As4Se3 (#166), holes
functional: r2SCAN with spin–orbit coupling
remark: The undoped crystal's own electrons and holes change the coefficient by 10 μV/K or more up to 10¹⁹ per cm³ at 300 K, up to 10²⁰ at 600 K and up to 10²⁰ at 900 K, and the second set's often at heavier doping and lower temperature too. Those values, of which some even have their sign reversed, hang on the gap, and on giving electrons and holes the same relaxation time. r2SCAN usually makes a gap too narrow. HSE06 gives these bands a gap of 0.14 eV
thermoelectric power at 600 K and a carrier density of 1e+18 cm⁻³: -21 uV/K
thermoelectric power at 600 K and a carrier density of 1e+19 cm⁻³: 11 uV/K
thermoelectric power at 600 K and a carrier density of 1e+20 cm⁻³: 96 uV/K
thermoelectric power at 600 K and a carrier density of 1e+21 cm⁻³: 26 uV/K

HfMo2O8 (#164), holes
functional: r2SCAN with spin–orbit coupling
thermoelectric power at 600 K and a carrier density of 1e+18 cm⁻³: 852 uV/K
thermoelectric power at 600 K and a carrier density of 1e+19 cm⁻³: 653 uV/K
thermoelectric power at 600 K and a carrier density of 1e+20 cm⁻³: 455 uV/K
thermoelectric power at 600 K and a carrier density of 1e+21 cm⁻³: 259 uV/K

β-Ge3N4, n-type conduction
functional: r2SCAN with spin–orbit coupling
thermoelectric power at 600 K and a carrier density of 1e+18 cm⁻³: -411 uV/K
thermoelectric power at 600 K and a carrier density of 1e+19 cm⁻³: -220 uV/K
thermoelectric power at 600 K and a carrier density of 1e+20 cm⁻³: -74 uV/K

cubic SrTiO3, n-type conduction
functional: HSE06 with spin–orbit coupling
thermoelectric power at 600 K and a carrier density of 1e+18 cm⁻³: -691 uV/K
thermoelectric power at 600 K and a carrier density of 1e+19 cm⁻³: -494 uV/K
thermoelectric power at 600 K and a carrier density of 1e+20 cm⁻³: -299 uV/K
thermoelectric power at 600 K and a carrier density of 1e+21 cm⁻³: -128 uV/K